crystal	symmetry	case	theory	remark	result
glassy La2Si2O7	-	reaction Si-O + H2S → Si-SH + H-O of one molecule with one Si-O bond, one reaction site chosen for a low transition state: 1.61 Å bond, attacked Si 4-fold coordinated by O, leaving O linked to 1 Si and 2 La, making angles of 99° and 109° with the bond	r2SCAN+rVV10	a learned potential made the glass; other bonds change too	zero-point contribution to the precursor-state energy (referenced to the gas-phase molecule and pristine glass) 0.15 eV
Si2Cl6* dissociation into SiCl2SiCl3* and Cl* on Si-terminated Mo3Si(110) with 5.2 preadsorbed I atoms per nm²	-	surface cell area 1.35 nm²	harmonic transition-state theory on RPBE//rev-vdW-DF2	a lower path may have been missed; only an estimate, as no saddle converged; may be too fast, as any rise to the separated fragments isn't counted; the reactant is unbound in this method, so this means little	log10 of the forward rate coefficient in s⁻¹ at 200 °C -7.1; log10 of the forward rate coefficient in s⁻¹ at 300 °C -3.8; log10 of the forward rate coefficient in s⁻¹ at 400 °C -1.5
non-crystalline In2O3	-	In atom (with a share of the trapped electrons; neighbours O at 2.15, 2.20, 2.21 and 2.29 Å; nearest metal In at 2.78 Å; 3.07 Å from the defect) at interstitial H (charge -1; as a hydroxyl; nearest metals In at 2.5 Å, In at 2.6 Å, In at 2.7 Å, In at 2.9 Å and In at 3.0 Å)	HSE06 on r2SCAN geometries	such values missed their lab check, which had only other elements; a learned potential made the glass; it may ionize in a larger cell; metals trap two of the electrons, and in HSE06 such forms are almost never as stable as charge +1	¹¹⁵In quadrupolar coupling constant C_Q -151 MHz; asymmetry parameter of the nuclear quadrupole interaction 0.32
4H-CSi	-	vacancy-Ga pair (VC–GaSi), minimum-energy configuration at every charge state	DFT-HSE06	not checked against measurements	relaxation volume for q = +1, EF at the VBM 2.0 Å3; relaxation volume in charge state +1 with the Fermi level at the conduction band minimum 2.4 Å3; dΔE_f/dε for (001) in-plane biaxial strain (positive in tension), q = +1, εF = 0 at the VBM -64 meV/%; strain sensitivity of the defect formation energy under [100] uniaxial tensile stress, signed minimum over orientations (q = +1, Fermi level at VBM) -40 meV/%; max ∂E_form/∂ε for [100] uniaxial stress, tension positive, maximum taken over orientations, charge state q = +1, εF = VBM -18 meV/%
bare Al(111)	-	Cl atom (in Cl5Si2; bonded to Si, and to Al of the surface) of reacted Si2Cl6 (split into Cl5Si2 (on Al) and Cl (on Al)), coverage 0.91 per nm²	PBEsol ΔSCF on r2SCAN+rVV10 geometries	its lab check passed, but had no case like this; other products may be lower	Cl 2p3/2 core-level binding energy relative to EF (calibrated against one experimental peak) 199.41 eV
In at the Σ17 (530)[001] symmetric tilt boundary in bcc Mo	-	Γ = 1/0.87 atoms/nm²	RPBE	only its sign in r2SCAN was checked against measurements	Rice-Wang change in cleavage work per impurity atom (negative when embrittling), impurity left in place on cleavage -1.31 eV
gallium dangling bond back-bonded to three arsenic atoms near the interface of HfO2 with the (110) surface of GaAs	-	1.0 Å into the GaAs from interface 1, the upper (110) face of GaAs against HfO2, total charge 0, reaction: Ga• + H2O → Ga-OH + H	LC-ωPBE	one path at one site in one model; the released atom ends up bonded, not free; may include a change elsewhere in the stack; not checked against measurements	apparent activation energy relative to the separated neutral dangling bond and gas-phase H2O 0.71 eV; relative energy of the final state (zero: separated neutral dangling bond and H2O gas molecule) -0.35 eV
Ta2Si	I4/mcm	free-standing 0.85 nm diameter [001] nanowire, 18 atoms per repeat, as Ta12Si6	DFT-r2SCAN	magnetic here, unlike the bulk, perhaps spuriously; functionals differ widely on its moments	electronic density of states at the Fermi energy, N(EF) 0.501 states/(eV atom)
a-InGaO (In:Ga = 2:1)	-	O atom (bonded to 3 In; 3.29 Å from the defect) at an O vacancy (charge 0; the missing O was bonded to 3 In; nearest metals In at 1.6 Å, In at 1.9 Å, In at 2.3 Å, In at 3.3 Å and In at 3.5 Å)	DFT-r2SCAN	such values missed their lab check; a learned potential made the glass; the sign means little, as η is near 1	NQCC C_Q for ¹⁷O -3.48 MHz; asymmetry parameter of the nuclear quadrupole interaction 0.97
near-interface oxygen vacancy in a-Hf0.5Zr0.5O2/a-SiO2	-	5.4 Å into the amorphous SiO2 from interface 1, total charge 0, reaction: Si-Si + H2 → Si-H + H-Si	DFT-r2SCAN	one path at one site in one model; not checked against measurements	EIS − E(site⁰) − E(H2, gas) -0.04 eV; saddle-point energy relative to the neutral site and H2 at infinite separation 3.26 eV
amorphous InGaZnO4 (cooled at 270 K/ps)	-	O atom (neighbours Zn at 1.88 Å (which has 4 O), Zn at 1.97 Å (3 O), Zn at 1.98 Å (4 O), Zn at 2.05 Å (4 O); 2.69 Å from the defect) at an O vacancy holding one H (charge -1; as H on metal; the missing O was bonded to 1 In, 1 Ga and 2 Zn; nearest metals Ga at 1.7 Å, Zn at 1.9 Å, In at 2.1 Å, Zn at 2.2 Å and Zn at 3.4 Å)	HSE06 on r2SCAN geometries	such values missed their lab check; a learned potential made the glass; metals trap two of the electrons, and in HSE06 such forms are almost never as stable as charge +1	NQCC C_Q for ¹⁷O 3.32 MHz; asymmetry parameter of the nuclear quadrupole interaction 0.17
w-AlN	-	H-Hf pair (H_i–Hf_Al), charge -1, spin 1/2, about C1 symmetry, nucleus: Hf with 1 H at 1.86 Å and 4 N at 2.03 to 2.15 Å, part of the defect and with the most spin	r2SCAN on HSE06 geometries	hardly checked against measurements for such a metal; the orbital term is left out, and may be large; the isotropic part lacks core polarization	isotropic hyperfine coupling constant of ¹⁷⁷Hf 117 MHz; ¹⁷⁷Hf anisotropic hyperfine parameter b (A∥ = a + 2b) 22.9 MHz
zircon-type HfO4Si	-	Si-P pair (SiHf–PSi), charge +1, Cs symmetry, local vibrational mode: the highest of 2	PBEsol at r2SCAN's lattice	its lab check passed, but had no case like this; the structure may be metastable in r2SCAN; may lie within the host's longitudinal optical band	harm. freq. 1144 1/cm
theta-Al2O3	-	N in an interstitial position (N_i), lowest-energy state along the hop path	DFT-PBEsol	not checked against measurements	relaxation volume for q = -1, EF at the VBM 8.8 Å3; relaxation volume in charge state -1 with the Fermi level at the conduction band minimum 1.6 Å3
non-crystalline In–Ga–Zn oxide with [In]:[Ga]:[Zn] = 1:3:6	-	O atom (neighbours Zn at 1.95 Å (which has 4 O), Zn at 1.97 Å (4 O), In at 2.14 Å (5 O), In at 2.28 Å (4 O); 3.15 Å from the defect) at an O vacancy (charge 0; the missing O was bonded to 3 In and 1 Zn; nearest metals In at 2.0 Å, Zn at 2.4 Å, In at 2.5 Å, In at 2.5 Å and In at 3.0 Å)	DFT-r2SCAN	such values missed their lab check; a learned potential made the glass; it may ionize in a larger cell	NQCC C_Q for ¹⁷O 2.22 MHz; asymmetry parameter of the nuclear quadrupole interaction 0.50
gaseous PtH(CH3)2(cod)F	-	cod: 1,5-cyclooctadiene	ωB97X-D3(BJ)	-	net dipole moment 5.33 D